Density: theory against experiment

BrF5 (Cmc21). Calculations give 3.266 g/cm³ with r²SCAN+D3(BJ), 3.39 g/cm³ with r²SCAN+rVV10 and 3.02 g/cm³ with HSE06+D3. Measurements give 3.09 g/cm³ (212 K).

beta-MnGa2S4. Calculations give 3.52 g/cm³ with r²SCAN. Measurements give 3.54 g/cm³ (β, quenched from 950-1000 C, X-ray density).

SrThO3 (Pnma). Calculations give 7.19 g/cm³ with r²SCAN. In the lab it is 7.07 g/cm³ (orthorhombic perovskite, theoretical density).

Cs2Mn3S4 (Ibam). Calculations give 3.89 g/cm³ with r²SCAN, 3.76 g/cm³ with r²SCAN+U, 3.75 g/cm³ with HSE, 3.98 g/cm³ with GGA-PBE and 4 g/cm³ with r²SCAN+rVV10. Experiment gives 3.86 g/cm³ (orthorhombic, single crystal, X-ray) and 3.83 g/cm³ (orthorhombic, single crystal, pycnometry).

NaI·2H2O (P-1). Calculations give 2.61 g/cm³ with r²SCAN+rVV10. In the lab it is 2.448 g/cm³ (triclinic).

zircon-type NbBO4. Calculations give 5.255 g/cm³ with GGA-PBEsol, 5.29 g/cm³ with HSE, 5.39 g/cm³ with DFT-LDA, 5.121 g/cm³ with GGA-PBE and 5.23 g/cm³ with r²SCAN. In the lab it is 5.27 g/cm³ (zircon type, X-ray density).

D019 ZrNi3 (P63/mmc). Calculations give 8.42 g/cm³ with GGA-PBE, 8.791 g/cm³ with GGA-PBEsol, 8.28 g/cm³ with BEEF-vdW and 8.65 g/cm³ with r²SCAN. In the lab it is 8.3 g/cm³.

α-TeO2 (P41212). Calculations give 5.612 g/cm³ with GGA-PBE, 6 g/cm³ with r²SCAN+D4, 5.86 g/cm³ with r²SCAN, 6.125 g/cm³ with GGA-PBEsol and 5.75 g/cm³ with HSE. Measurements give 6.019 g/cm³ (paratellurite, single crystal), 5990 kg/m³, or 5.99 g/cm³ (tetragonal 422), 6 g/cm³ (α (paratellurite), single crystal) and 5.9 g/cm³.

bcc TeF6 (Im-3m). Calculations give 3 g/cm³ with r²SCAN. In the lab it is 3.16 g/cm³ (cubic, 233 K, X-ray lattice constant).

Fe4N (Pm-3m). Calculations give 7.784 g/cm³ with GGA-PBEsol and 8.138 g/cm³ with DFT-LDA. Experiment gives 7.21 g/cm³ (roaldite, γ') and 7212 kg/m³, or 7.212 g/cm³ (E2_1 cubic).

beta-V2N. Calculations give 6.12 g/cm³ with GGA-PBE, 6.296 g/cm³ with GGA-PBEsol, 6.21 g/cm³ with r²SCAN and 6.25 g/cm³ with r²SCAN+rVV10. In the lab it is 5.99 g/cm³.

Ba3(BO3)(PO4) (P63mc). Calculations give 4.83 g/cm³ with r²SCAN. Experiment gives 4.883 g/cm³ (hexagonal, calculated from X-ray cell).

cubic CaSiO3 perovskite (Pm-3m). Calculations give 4.249 g/cm³ with HSE, 4.24 g/cm³ with r²SCAN, 4.24 g/cm³ with GGA-PBEsol, 4.105 g/cm³ with GGA-PBE and 4.26 g/cm³ with r²SCAN+rVV10. Experiment gives 4.258 g/cm³ (cubic perovskite, 298 K, zero-pressure value from equation-of-state fit, DAC X-ray diffraction) and 4.23 g/cm³ (perovskite, 298 K).

Be13Sb (Fm-3c). Calculations give 2.93 g/cm³ with r²SCAN and 2.94 g/cm³ with r²SCAN+rVV10. Experiment gives 3 g/cm³ (NaZn13 type, directly measured density).

NdS (Fm-3m). Calculations give 6.055 g/cm³ with GGA-PBE and 6.15 g/cm³ with r²SCAN. In the lab it is 6.36 g/cm³ (cubic, theoretical density), 6.23 g/cm³ (x-ray) and 6.24 g/cm³ (cubic).

NaCl-type YbP. Calculations give 7.69 g/cm³ with r²SCAN. Measurements give 7.907 g/cm³ (X-ray) and 7720 kg/m³, or 7.72 g/cm³ (NaCl structure, single crystal, X-ray lattice constants).